DFT results

We ran transition-state theory on r2SCAN on r2SCAN+rVV10 geometries on one NH3 molecule in amorphous SiOCN with 11% H (modelled as Si40O40N18C10H14) (remark: not checked against measurements; the glass is a bond-switching model; may hold only below about 10^1 Pa; uncertain by an order of magnitude or more; a real film may be far more permeable) and found that its base-10 logarithm of the dilute-gas permeability P in mol/(m s Pa) at 25 °C, median across 5 cells is -28.5. When interstitial B in 4H-SiC in P63mc (net spin 0 μB at charge +1 and 1 μB at charge 0, in a metastable form at charge +1) is calculated with HSE06 hybrid DFT (remark: one charge is never the lowest (negative U); such energies were too low in their lab check), the vertical emission energy for radiative capture of an electron by the defect in charge state +1 is 0.66 eV, the vertical photoionisation energy for electron release from charge state 0 is 1.66 eV, the vertical emission energy for radiative capture of a hole by the defect in charge state 0 is 1.48 eV and the vertical photoionization energy for hole emission from charge state +1 is 2.48 eV. We ran r2SCAN meta-GGA on a C_{Si}-H_{i} pair in diamond cubic Si (charge 0, C3v symmetry, local vibrational mode: the 4th highest of 4) and found that its harmonic frequency shift on replacing the defect's hydrogen with deuterium is -9.5 cm^-1, its ratio of harmonic wavenumbers before and after replacing the H atom in the defect with deuterium is 1.017 and its harmonic vibrational frequency shift on substituting ¹³C for the defect's ¹²C is -9.7 cm^-1. When the reaction PH3(g) → PH2* + H* (dissociative adsorption) at two neighbouring rebonded atoms at a step's foot (bare Ge and bare Ge) on otherwise H-covered Si(001)-2×1 with rebonded SB steps (4.73 nm² cell) is calculated with transition-state theory on rev-vdW-DF2//r2SCAN+rVV10 (remark: r2SCAN+rVV10 missed its lab check on barriers), the log10(k/s⁻¹) from the adsorbed state at 400 °C is 10.7, the log10(k/s⁻¹) from the adsorbed state at 600 °C is 11.1, the log10(k/s⁻¹) from the adsorbed state at 800 °C is 11.3 and the log10(k/s⁻¹) from the adsorbed state at 1000 °C is 11.4. We ran r2SCAN meta-GGA on a Sn_{Hf}-F_{i} pair in monoclinic HfO2 (charge -1, atom: Sn with 7 O at 2.01 to 2.43 Å, part of the defect) and found that its Sn Bader charge q (ground state) is 2.56 e. When interstitial Cu in a-SiCN:H with 21 at.% H (charge +2, Fermi level at the gap centre, ⟨lowest-energy site⟩ averaged over the simulation cells) is calculated with r2SCAN meta-GGA (remark: not checked against measurements; the glass is a bond-switching model; the guest binds to a flaw of the glass in some cells; an electronic state is unsure; the glass settled further in some cells), the E_sol vs. bulk Cu is 3.25 eV and the solution energy with a gas-phase Cu atom as reference is -0.64 eV. We ran ωB97M-V//ωB97X-D3(BJ) on the gas-phase dissociation Te(OH)(OEt)⁻ → Te(OH) + OEt⁻ (remark: not checked against measurements) and found that its 0 K dissociation energy is 1.82 eV. We ran r2SCAN meta-GGA on a Zn atom (bonded to 4 O; 3.62 Å from the defect) at an O vacancy holding one H (charge +1; as H on metal; the missing O was bonded to 1 In, 1 Ga and 2 Zn; nearest metals Ga at 1.8 Å, Zn at 1.9 Å, In at 2.4 Å, Zn at 2.6 Å and Ga at 3.6 Å) in amorphous phase of In-Ga-Zn-O with 1:3:2 cation stoichiometry (remark: not checked against measurements; a learned potential made the glass; without the cell's charged background, about 0.2 eV higher per unit of positive charge; with the core hole its sign may differ) and found that its Zn 1s binding energy shift in the initial-state approximation, relative to the Zn mean in the pristine film is 0.24 eV and its Zn 1s binding energy shift without final-state effects, relative to the same atom in the absence of the defect is 0.11 eV.